Sn3S4Se2 (P3m1, trigonal), Sb_Se defect (site 1 of 2), 25% Sb doping by r2SCAN+D3(BJ) -> unit-cell parameter a 3.700 angstrom, c-axis lattice parameter 18.52 angstrom, average distance from the impurity site to the 3 nearest atoms 3.045 angstrom, change in average atomic volume 1.357 %
Zn2Hg3Te5(11-20) slab (R3m, rhombohedral), film thickness 9.0 Å by HSE06 -> surface energy 0.15 J m-2
ZnSrCl4(001) slab (I41/a, tetragonal), film thickness 14.3 Å by r2SCAN -> calculated lowest direct band-gap energy E_dir 5.204 eV
Ru3V2 (I4/mmm, tetragonal), Ti_V defect, 1-in-10 replacement by PBEsol -> substitution energy E_sub -0.75 eV
Zn3AuPt2Y3(10-10) slab (P-62m, hexagonal), film thickness 12.6 Å by r2SCAN+SOC (remark: doubtful: it includes the strain energy of another functional's geometry) -> surface energy 1.60 J m-2
MnGeO3 (C2/c), (001) surface, 5.2 Å film by HSE06 (remark: not the ground state; doubtful: two programs disagree under PBEsol) -> highest spin moment of any atom 4.217 μ_B
In4SbTe3 (I4/mmm, tetragonal), Se_Te defect (site 2 of 2), 1-in-12 replacement by r2SCAN -> unit-cell parameter a 6.177 angstrom, c-axis lattice parameter 12.27 angstrom, average distance from the impurity site to the 6 nearest atoms 2.998 angstrom, change in average atomic volume -1.048 %
Ti2Mo5 (R-3m) by EAM (force field) (remark: without LO-TO splitting) -> top zone-centre optical mode 294 1/cm
B2 TbMg(110) slab, film thickness 8.0 Å by r2SCAN -> surface energy 0.75 J m-2
Be2Si2As3P (C2, monoclinic) by MACE-MPA-0+D3(BJ) (machine-learned potential) -> isotropic aggregate VS 3.550 km s⁻¹, elastic Debye temperature θD 449.5 K
BaAuZn2Si (I4mm), (100) surface, 4.4 Å film by LDA (remark: doubtful) -> DOS near EF (about ±0.2 eV) 0.363 states/eV per atom
CaAg6Ga4 (P-6m2), Ge substituting for Ga (9-fold site), 1 in 12 by PBEsol -> DOS near EF (about ±0.4 eV) 0.353 states/eV per atom